crystal & space group & case & theory & remark & E_vac − EF [eV] \\
\hline
HfTa2TiSe8 & - & atomically thin sheet & r²SCAN & doubtful: the cell's symmetry or starting geometry may have kept it from a lower structure & 5.13 \\
Ir8Pd & I4/mmm & (110)-oriented surface, 11.5 Å thick & PBEsol & - & 5.68 \\
La2Ir2Ni & Immm & (100) surface, 8.5 Å film & BLYP & - & 1.73 \\
CaCu2Al & - & (11-20)-cut slab, ca. 10 Å thick & PBEsol & - & 3.86 \\
Sc4PtNi2Au & R-3m & (10-10) surface, 3.9 Å film & r2SCAN+rVV10 & - & 3.20 \\
Ag4Al5 & P-1 & (001)-oriented surface, 13.5 Å thick & r²SCAN & - & 4.43 \\
Y4Au5In & P4/mmm & (110)-oriented surface, 7.5 Å thick & HSE03 & - & 3.42 \\
CrRu3 & Imm2 & (100) surface, 8.0 Å film & HSE06 & - & 4.27 \\